{"compound": "magnesium ruthenium iodide (Mg₃RuI₈)", "space_group": "R3̄m, #166", "system": "lithium incorporated on the magnesium sublattice", "method": "r²SCAN, against HSE06's band edges", "remark": "relaxed again to a volume 10% larger than its try's", "energy separation between the deepest defect level and the nearest band edge [eV]": 1.08, "acceptor ionisation energy (EA − EV) [eV]": 1.08, "defect capture barrier Eb (classical) [eV]": 3.57, "acceptor-related emission peak energy [eV]": 1.44}
{"compound": "vanadium tungsten carbide (VW₄C₅)", "space_group": "P6₃/mmc, #194", "method": "r2SCAN", "remark": "the magnetic order is undecided", "net magnetic moment μ [μB per atom]": 0.00}
{"compound": "ordered Zr₁.₅Ti₁.₅W₂Te₁.₅Se₆.₅S₂(0001)", "space_group": "P3, #143", "method": "r2SCAN", "surface energy per unit area [J/m^2]": 0.03}
{"compound": "tungsten nickel boride (WNiB)", "space_group": "Pnma, #62", "system": "hydrogen interstitial defect", "method": "PBEsol", "binding energy for single-H insertion [eV]": -0.91, "relaxation volume of one H interstitial [Å3]": 2.4, "ΔM_tot of the cell on adding one H atom [μB]": 0.00}